crystal	space group	system	functional	result
GaPt2Mg	P6_3/mmc, no. 194	(10-10)-oriented surface, 11.0 Å film	r²SCAN+SOC	density of states N(E) averaged over approximately E_F ± 0.2 eV 0.384 states/eV per atom
GaRh2Mn	Fm-3m, no. 225	(110)-oriented surface, 6.3 Å film	DFT-HSE06	density of states N(E) averaged over approximately E_F ± 0.2 eV 0.317 states/eV per atom; largest local spin magnetic moment μ_spin 4.406 μB
Co5Ir	Cm, no. 8	(010)-oriented surface, 5.1 Å film	DFT-PBEsol	density of states N(E) averaged over approximately E_F ± 0.2 eV 1.247 states/eV per atom; spin polarisation near the Fermi level -54.19 %; largest local spin magnetic moment μ_spin 1.960 μB
Mg5Sb	Cmmm, no. 65	(100)-oriented surface, 11.1 Å film	DFT-HSE06	density of states N(E) averaged over approximately E_F ± 0.2 eV 0.371 states/eV per atom